Simulation summary

Calculations on W on the In site in monoclinic ZnGaInO4 in P2/m (Ga and Zn ordered in rows, charge +1, spin 1, on the In site with 6 O at a mean 2.19 Å, about C2h symmetry, nucleus: W with 6 O at 2.02 to 2.13 Å, part of the defect and with the most spin) with DD-PBE0 on HSE06 geometries (remark: transition-metal guests' couplings missed their lab check; sensitive to the k-mesh; rough, as it's sensitive to the k-mesh; the orbital term is left out, and may be large; the isotropic part lacks core polarization) yield a ¹⁸³W anisotropic HFCC (A∥ − A_iso)/2 of 16.8 MHz.

Calculations on C on O's site next to F on O's site in monoclinic ZrO2 in P21/c (charge 0, spin 1/2, on the O site with 4 Zr at a mean 2.21 Å and the O site with 3 Zr at a mean 2.09 Å, about C1 symmetry, nucleus: Zr with 6 O at 2.07 to 2.33 Å and 1 C at 2.20 Å, 2.2 Å from the atom with the most spin) with DD-PBE0 on HSE06 geometries (remark: this charge is never the stable one) yield a net unpaired spin inside the atomic Voronoi polyhedron of 0.004 electrons.

With r²SCAN+rVV10, we obtain for the reaction 1/2 Cl2(g) → Cl(surface) on Rh(100) + 3.5 Cl/nm² (adsorbed on the bare surface) (simulation cell with a 1.15 nm² cross-section parallel to the surface) (remark: this method missed its lab check; its electronic state is in doubt) a mean reaction energy between zero coverage and this coverage of -2.72 eV and a ΔEr averaged over the coverage interval starting at 0.9 nm⁻² and ending at this coverage of -2.71 eV.

With r²SCAN, we obtain for In on Si's site at the C core of the Lomer edge dislocation in cubic SiC in F-43m (Burgers vector 1/2⟨110⟩, line along ⟨110⟩, glide plane (001), core structure: 5/7 ring, one defect per 12.3 Å of line) (remark: this method missed its lab check in Si; the crystal between the cell's cores is strongly sheared) a binding energy to the dislocation (positive = attractive) at a Fermi level 0.34 eV above the VBM of 2.61 eV and a binding energy to the dislocation (positive = attractive) at a Fermi level 1.66 eV above the VBM of 2.61 eV.

With rev-vdW-DF2, we obtain for a bilayer of BiTeBr (Te-Bi-Br from the bottom) on BiTeBr (Br-Bi-Te from the bottom) in AcB AcB stacking (stacking sequence read from the bottom up, capital letters denote anions) (remark: not checked against measurements) a vacuum-aligned VBM (upper-side vacuum) of -6.201 eV and a CB edge position vs. top vacuum level of -5.090 eV.

Calculations on a single Ta adatom on Cu(111) under 1.5% of biaxial compression with r²SCAN+rVV10 (remark: this method missed its lab check on metal adatoms) yield an energy change on adsorbing an isolated atom on the surface (negative if bound) of -4.063 eV.

Calculations on WCl5 on Ge(100)-(2×1) with each dimer atom capped by a single H (adsorbed as the whole molecule, 0.78 per square nanometre) with ωB97M-V//r²SCAN+rVV10 (remark: not checked against measurements) yield a binding energy to the surface (negative if bound) of -0.96 eV.

Calculations on the silicon nitride wet-etch step in which aqueous F⁻ with NH4⁺ breaks the Si-N bond of the model cluster Si(OH)2F-NHSiH3 (3 additional explicit water molecules, 1 M preassociated etchant, associative pathway) with ωB97M-V/C-PCM//B3LYP-D4 (remark: this method missed its lab check; ωB97M-V's Si-N barriers are far below those from measured etch rates) yield a Gibbs free energy of activation ΔG‡ at 25 °C for the greatest climb from the reactants or any previously reached minimum of 26.4 kJ mol⁻¹ and a log10 of the reaction rate per bond in 1/s from the Eyring equation at 25 °C with the preassociated etchant complex at 1 M of 8.2.

With r²SCAN, we obtain for Ga in bcc Mo at the Σ = 3 symmetric tilt boundary, GB plane (111), rotation axis [1-10] (most open Mo substitutional site, solute coverage 1/0.69 nm⁻²) (remark: this method missed its lab check) an E_seg vs. substitutional solute in bulk Mo (E_seg < 0: segregation favored) of -0.44 eV.

With HSE06 on r²SCAN+rVV10 geometries, we obtain for yttrium-doped wurtzite ZnO (12.5% of the cation sites) with 6.25% compensating cation vacancies (0 GPa, one Zn39Y6O48 quasirandom supercell, lowest of the unconstrained ferroelectric switching paths found, 48 formula units) a calculated electronic band gap (at the transition state) of 2.45 eV.

Calculations on S on the O site paired with W on the Hf site in baddeleyite-type HfO2 (-1 charge state, spin-3/2, at the O site with 3 Hf neighbors at an average distance of 2.08 Å, near-C1 symmetry) with DD-PBE0 on HSE06 geometries yield a spin population summed over all Hf atoms of 0.14 electrons, a spin population summed over all O atoms of 0.59 electrons, a spin population summed over all S atoms of 0.08 electrons and a spin population summed over all W atoms of 2.18 electrons.

With r²SCAN+rVV10, we obtain for ethyl mercaptan adsorbed on the clean (0001) surface of rhenium (adsorbed as the whole molecule, 0.95 per square nanometre) (remark: this method missed its lab check; at best metastable, as a reacted form is lower in r2SCAN+rVV10) a binding energy to the surface (negative if bound) of -1.90 eV.

Calculations on an O atom (neighbours Ga at 1.81 Å (which has 4 O), Ga at 1.94 Å (6 O), Ga at 2.00 Å (6 O)) in Ga2O3 in the amorphous state (pristine structure from quench run 5, 1 eV line broadening, absolute energy scale set by the measured peak of ZnO) with r²SCAN with a full core hole (remark: such values missed their lab check; a learned potential made the glass) yield a photon energy at which the O K-edge absorption cross section first reaches 0.25 Mb of 532.26 eV, an intensity-weighted mean energy of the O K-edge absorption (528–548 eV) of 538.82 eV, an O K-edge NEXAFS peak position (1st of 3) of 534.4 eV, an E_peak (O K-edge XAS, 2nd of 3 peaks) of 539.3 eV and an O K-edge XANES peak position (peak 3 of 3) of 543.9 eV.

With B3LYP-D4/C-PCM with no outer waters, we obtain for [WOF4(H2O)]⁻ in aqueous solution (distorted octahedral, S = 1/2) a largest harmonic wavenumber of 3823 cm⁻¹.

Calculations on the reaction CH2CHCH2* + O* → CH2CCH2* + OH* on the Pt(111) surface with r²SCAN+rVV10//rev-vdW-DF2 (remark: the same calculation in rev-vdW-DF2 missed its lab check) yield an activation energy relative to the separately adsorbed reactants of 1.71 eV.

Calculations on a substitutional Ga impurity paired with a substitutional Te impurity in diamond cubic Si in Fd-3m (spin magnetic moments of 0 and 1 μB in charge states +1 and 0, respectively) with HSE06 (remark: depends on the cell's size; such values missed their lab check) yield a luminescence band width at 0 K for capture of a hole by the defect with charge 0 of 0.05 eV.

With r²SCAN ΔSCF on r²SCAN+rVV10 geometries, we obtain for a surface N atom (bonded to 5 Ta, and to Ru of the adsorbate; 0.8 Å below the adsorbate-free surface's top heavy atom) beside intact adsorbed RuO4 on bare cubic TaN(100), distorted (coverage 0.65 per nm²) (remark: its lab check passed, but had no case like this; the thin slab distorts; the surface is metastable, as it has a lower form; partly dissociated, with a bond stretched by over 18%; may be in another magnetic state; the slab is probably too thin, so it may be 0.4 eV off; a bond of the surface opens) a N 1s core-level binding energy (CLBE, Fermi-level reference, aligned to one measured peak) of 397.46 eV, a N 1s binding energy shift relative to the substrate peak of -0.97 eV, a N 1s initial-state shift vs. the substrate line of -1.04 eV and a screening component of the substrate-referenced nitrogen 1s binding-energy shift of 0.07 eV.

Calculations on the I-transfer step SiI3OC(CH3)(CHC(CH3)(O))* → SiI2OC(CH3)(CHC(CH3)(O))* + I* on the Ni/Si-terminated NiSi(010) surface (axes b < a < c) with rev-vdW-DF2 (remark: this method missed its lab check; a lower, chelated state may have been missed; the barrier may be too low, as DFT didn't follow the whole path; it probably has a faster way to split) yield an ETS − EIS, with the adsorbed reactant as initial state of 0.27 eV.

Calculations on vacant N site near the boundary between non-crystalline Al2O3 and non-crystalline Si3N4 (d = 4.1 Å from interface 2 into a-Si3N4, local coordination 2 × Si) with HSE06 (remark: one site in one model; its rebonding leaves an atom further out short of a bond; this method missed its lab check) yield an isotropic Si-29 hyperfine coupling constant of the atom with the largest spin density, charge state +2 of -224.3 MHz.

Calculations on a Cp adlayer on Al-terminated NiAl(100) (1.49 nm² of surface per periodic cell) with optB88-vdW//rev-vdW-DF2 (remark: not checked against measurements) yield an E_f per adsorbate at 0.7 nm⁻² (average, referenced to CH4(g) and H2(g)) of 3.65 eV, an E_f per adsorbate at 1.3 nm⁻² (average, referenced to CH4(g) and H2(g)) of 3.69 eV, an E_f per adsorbate at 2.0 nm⁻² (average, referenced to CH4(g) and H2(g)) of 3.73 eV, an E_f per adsorbate at 2.7 nm⁻² (average, referenced to CH4(g) and H2(g)) of 3.75 eV, an E_f per adsorbate at 3.3 nm⁻² (average, referenced to CH4(g) and H2(g)) of 4.15 eV and an E_f per adsorbate at 4.0 nm⁻² (average, referenced to CH4(g) and H2(g)) of 4.47 eV.

With rev-vdW-DF2, we obtain for the SiH2Cl–H bond-breaking step SiH3Cl* → SiH2Cl* + H* on Si-terminated t-MoSi2(112) with 2.4 (CH3)3CN nm⁻² preadsorbed (1.65 nm² of surface per periodic cell) (remark: not checked against measurements) a ΔE of reaction with adsorbates at infinite separation of -0.85 eV.

Calculations on Ru(CO)4 adsorbed on Ru/Si-terminated CsCl-type RuSi(110) precovered with 14.4 Si per nm² (0.97 nm² cell) with rev-vdW-DF2 (remark: an adsorbed state may be short-lived) yield a net Bader charge of the adsorbate of -0.71 e, an adsorbate-induced work function change of 0.62 eV and an ω_max of the adsorbate (harmonic) of 2038 cm⁻¹.

Calculations on the aqueous oxidation of the Si-Si bond of SiH2(OH)-SiH3 (a cluster model of silicon) by peracetic acid with HF (3 further explicit waters, etchant at 1 mol/L, its parts already together, multistep oxidation) with LC-ωPBE-D3(BJ)/SMD//B3LYP-D4 (remark: this method missed its lab check) yield a complexation free energy at 25 °C (reactant complex minus separated reactants) of 21.9 kJ mol⁻¹, a Gibbs free energy of the first transition state (Si-O bond formation and H transfer) relative to the separated reactants at 25 °C of 70.4 kJ mol⁻¹, a Gibbs free energy of the intermediate (adduct) relative to the separated reactants at 25 °C of 70.2 kJ mol⁻¹, a Gibbs free energy of TS2 (Si–O bond formation, Si–Si and O–O bond cleavage, 3 H transfers) relative to the separated reactants at 25 °C of 98.9 kJ mol⁻¹ and a G(product complex) − G(separated reactants) at 25 °C of -515.7 kJ mol⁻¹.

Calculations on the vapor-phase protolysis SnCl2 + (CH3)2NNH2 -> Sn(CH3N(CH3)NH)Cl + HCl with collision-limit rate theory on ωB97M-V//ωB97X-D3(BJ) (remark: this method missed its lab check on rates; no saddle was found, and the real rate may be far lower) yield a log10 P_rxn per collision (upper limit, 100 °C, high-P limit) of -11.3, a log10 P_rxn per collision (upper limit, 200 °C, high-P limit) of -9.3, a log10 P_rxn per collision (upper limit, 300 °C, high-P limit) of -8.0 and a log10 P_rxn per collision (upper limit, 400 °C, high-P limit) of -7.0.